DFT results

NaRbK2OI2 (space group I4mm) was studied in DFT (PBEsol), where its elastic constant C33 equals 27.88 GPa, its elastic constant C44 equals 3.38 GPa, its Poisson's ratio (Hill average) equals 0.306, its longitudinal speed of sound in a polycrystal equals 2.724 km/s, its transverse speed of sound in a polycrystal equals 1.441 km/s and its elastic Debye temperature equals 148.8 K.

Mg3Y2O6 (space group R3m) was studied in DFT (PBEsol), where its elastic constant C33 equals 156.1 GPa, its elastic constant C44 equals 51.84 GPa, its Poisson's ratio (Hill average) equals 0.314, its longitudinal speed of sound in a polycrystal equals 6.857 km/s, its transverse speed of sound in a polycrystal equals 3.573 km/s and its elastic Debye temperature equals 498.9 K.

Mg4HgZnTe6 (space group P3m1) was studied in B3LYP, where its elastic constant C33 equals 65.87 GPa, its elastic constant C44 equals 13.11 GPa, its Poisson's ratio (Hill average) equals 0.309, its longitudinal speed of sound in a polycrystal equals 3.505 km/s, its transverse speed of sound in a polycrystal equals 1.842 km/s and its elastic Debye temperature equals 188.3 K.

Within DFT (PBEsol), Zr4NiSi (space group I422) is found to have an elastic constant C33 of 118.2 GPa, an elastic constant C44 of 45.06 GPa, a Drude plasma energy (mean over directions) of 2.900 eV, a Drude plasma energy (in the basal plane) of 2.582 eV, a Drude plasma energy (along c) of 3.451 eV and a resistivity times mean free path, ρλ (mean over directions) of 13.99 10⁻¹⁶ Ω m².

YNiCdSi2 (space group I-4m2) was studied in HSE06 hybrid DFT, where its elastic constant C33 equals 205.0 GPa, its elastic constant C44 equals 71.08 GPa, its Poisson's ratio (Hill average) equals 0.265, its longitudinal speed of sound in a polycrystal equals 5.640 km/s, its transverse speed of sound in a polycrystal equals 3.189 km/s and its elastic Debye temperature equals 409.1 K.

ScZr2Ga6 (space group P6/mmm) was studied in DFT (PBEsol), where its elastic constant C33 equals 106.3 GPa, its elastic constant C44 equals 79.18 GPa, its Poisson's ratio (Hill average) equals 0.258, its longitudinal speed of sound in a polycrystal equals 5.229 km/s, its transverse speed of sound in a polycrystal equals 2.988 km/s and its elastic Debye temperature equals 381.9 K.

Ti2RhCuAl2 (space group P-6m2) was studied in DFT (PBEsol), where its elastic constant C33 equals 197.6 GPa, its elastic constant C44 equals 27.09 GPa, its Drude plasma energy (mean over directions) equals 3.901 eV, its Drude plasma energy (in the basal plane) equals 2.672 eV, its Drude plasma energy (along c) equals 5.601 eV and its resistivity times mean free path, ρλ (mean over directions) equals 10.76 10⁻¹⁶ Ω m².

NaAlPb2O6 (space group R3) was studied in HSE06 hybrid DFT, where its elastic constant C33 equals 200.5 GPa, its elastic constant C44 equals 67.15 GPa, its Poisson's ratio (Hill average) equals 0.276, its longitudinal speed of sound in a polycrystal equals 5.332 km/s, its transverse speed of sound in a polycrystal equals 2.966 km/s and its elastic Debye temperature equals 428.4 K.

Ta2BeCo3 (space group R-3m) was studied in HSE06 hybrid DFT, where its elastic constant C33 equals 431.3 GPa, its elastic constant C44 equals 83.70 GPa, its Poisson's ratio (Hill average) equals 0.310, its longitudinal speed of sound in a polycrystal equals 5.539 km/s, its transverse speed of sound in a polycrystal equals 2.905 km/s and its elastic Debye temperature equals 423.6 K.

Within DFT (PBEsol), Ca3STe2 (space group P-3m1) is found to have an elastic constant C33 of 76.08 GPa, an elastic constant C44 of 37.49 GPa, a Poisson's ratio (Hill average) of 0.237, a longitudinal speed of sound in a polycrystal of 4.601 km/s, a transverse speed of sound in a polycrystal of 2.701 km/s and an elastic Debye temperature of 293.6 K.

Within DFT (PBEsol), Ca2Ir3As (space group R-3m) is found to have an elastic constant C33 of 256.6 GPa, an elastic constant C44 of 42.80 GPa, a Poisson's ratio (Hill average) of 0.322, a longitudinal speed of sound in a polycrystal of 4.562 km/s, a transverse speed of sound in a polycrystal of 2.335 km/s and an elastic Debye temperature of 300.8 K.

Within r2SCAN meta-GGA, YIn2S3 (space group P-3m1) is found to have an elastic constant C33 of 82.24 GPa, an elastic constant C44 of 16.93 GPa, a Poisson's ratio (Hill average) of 0.310, a longitudinal speed of sound in a polycrystal of 4.054 km/s, a transverse speed of sound in a polycrystal of 2.127 km/s and an elastic Debye temperature of 243.2 K.

B3N2P (space group I-4m2) was studied in DFT (PBEsol), where its elastic constant C33 equals 567.7 GPa, its elastic constant C44 equals 293.6 GPa, its Poisson's ratio (Hill average) equals 0.148, its Vickers hardness (empirical estimate) equals 38.22 GPa, its longitudinal speed of sound in a polycrystal equals 13.56 km/s and its transverse speed of sound in a polycrystal equals 8.720 km/s.

Within DFT (PBEsol), CaScCo2Pb2 (space group P-3m1) is found to have an elastic constant C33 of 86.11 GPa, an elastic constant C44 of 36.46 GPa, a Poisson's ratio (Hill average) of 0.267, a longitudinal speed of sound in a polycrystal of 3.788 km/s, a transverse speed of sound in a polycrystal of 2.138 km/s and an elastic Debye temperature of 259.0 K.

Within HSE06 hybrid DFT, SrFeIrP2 (space group I-4m2) is found to have an elastic constant C33 of 118.0 GPa, an elastic constant C44 of 35.98 GPa, a Poisson's ratio (Hill average) of 0.258, a longitudinal speed of sound in a polycrystal of 4.933 km/s, a transverse speed of sound in a polycrystal of 2.819 km/s and an elastic Debye temperature of 359.7 K.

Within HSE06 hybrid DFT, La3Tl2Ga (space group P-3m1) is found to have an elastic constant C33 of 102.8 GPa, an elastic constant C44 of 20.53 GPa, a Poisson's ratio (Hill average) of 0.311, a longitudinal speed of sound in a polycrystal of 3.167 km/s, a transverse speed of sound in a polycrystal of 1.659 km/s and an elastic Debye temperature of 177.8 K.

Within DFT (PBEsol), Zr3MoRh2 (space group P4/mmm) is found to have an elastic constant C33 of 278.2 GPa, an elastic constant C44 of 43.30 GPa, a Drude plasma energy (mean over directions) of 4.347 eV, a Drude plasma energy (in the basal plane) of 4.492 eV, a Drude plasma energy (along c) of 4.042 eV and a resistivity times mean free path, ρλ (mean over directions) of 11.90 10⁻¹⁶ Ω m².

Within DFT (PBEsol), Ru2CuAl (space group P4/mmm) is found to have an elastic constant C33 of 302.0 GPa, an elastic constant C44 of 174.5 GPa, a Drude plasma energy (mean over directions) of 5.923 eV, a Drude plasma energy (in the basal plane) of 5.838 eV, a Drude plasma energy (along c) of 6.088 eV and a resistivity times mean free path, ρλ (mean over directions) of 6.950 10⁻¹⁶ Ω m².

Within DFT (PBEsol), Hf2Zr2C (space group P-3m1) is found to have an elastic constant C33 of 212.6 GPa, an elastic constant C44 of 43.63 GPa, a Drude plasma energy (mean over directions) of 3.327 eV, a Drude plasma energy (in the basal plane) of 3.644 eV, a Drude plasma energy (along c) of 2.581 eV and a resistivity times mean free path, ρλ (mean over directions) of 16.64 10⁻¹⁶ Ω m².

Within HSE06 hybrid DFT, ordered InP0.75As0.25 (space group R-3m) is found to have an elastic constant C33 of 127.4 GPa, an elastic constant C44 of 47.18 GPa, a Poisson's ratio (Hill average) of 0.291, a longitudinal speed of sound in a polycrystal of 4.690 km/s, a transverse speed of sound in a polycrystal of 2.544 km/s and an elastic Debye temperature of 305.7 K.

Ti3Mo3Ge2Si (space group P-62m) was studied in DFT (PBEsol), where its elastic constant C33 equals 272.2 GPa, its elastic constant C44 equals 85.09 GPa, its Poisson's ratio (Hill average) equals 0.313, its longitudinal speed of sound in a polycrystal equals 6.328 km/s, its transverse speed of sound in a polycrystal equals 3.302 km/s and its elastic Debye temperature equals 444.8 K.

Within DFT-LDA, KLi2AsS4 (space group I-42m) is found to have an elastic constant C33 of 39.05 GPa, an elastic constant C44 of 17.37 GPa, a highest zone-centre vibration of the computed cell of 409.9 cm⁻¹, a Poisson's ratio (Hill average) of 0.278, a longitudinal speed of sound in a polycrystal of 4.741 km/s and a transverse speed of sound in a polycrystal of 2.627 km/s.

Within DFT (PBEsol), Ca2Ni3 (space group P-3m1) is found to have an elastic constant C33 of 49.75 GPa, an elastic constant C44 of 8.65 GPa and a Poisson's ratio (Hill average) of 0.273.

Within DFT (PBEsol), YTi2Al4 (space group I4/mmm) is found to have an elastic constant C33 of 150.9 GPa, an elastic constant C44 of 70.89 GPa, a Poisson's ratio (Hill average) of 0.234, a longitudinal speed of sound in a polycrystal of 6.951 km/s, a transverse speed of sound in a polycrystal of 4.093 km/s and an elastic Debye temperature of 515.5 K.